1. inverse Heusler Fe₂CoGe: r²SCAN heat of formation -0.1 eV per atom
2. RbK₂LaBr₆ (R3), neutral La-site vacancy, 40-atom host supercell: BLYP net μ_spin per cell 3 Bohr magnetons, largest local magnetic moment (spin contribution) 0.484 Bohr magnetons
3. MgGa2SeSTe2 (P1): MACE-MPA-0 (machine-learned potential) heat of formation -0.7 eV per atom
4. Cu2SnCl6 (R3), I substituting for Cl (site 2 of 2), 1 in 24: HSE06+D3(BJ) (remark: doubtful) computed widest gap in the density of states around EF 2.275 eV
5. Ga₃Al₄P₆As (Cm), Si dopant on a Ga site (site 1 of 3), substituted fraction x = 1/9: LDA (remark: doubtful: it includes the strain energy of another functional's geometry) ΔE_sub 1.3 eV
6. MgHgSe₂ (Cm): PET-MAD-S 1.6 (machine-learned potential) atomic volume 28 A^3/atom
7. Nb₅Pt₄Cu (P4/mmm), neutral Pt-site vacancy (site 1 of 2), 40 atoms per supercell, pure elements as reference: r2SCAN+SOC (remark: doubtful: it includes the strain energy of another functional's geometry) E_form 3.5 eV
8. SeO2 (Pmc21), Ga substituting for Se (site 2 of 2), 1 in 8: r2SCAN+D3(BJ) (remark: doubtful: the cell isn't fully relaxed) computed widest gap in the density of states around EF 1.717 eV, computed HOMO-LUMO gap 1.717 eV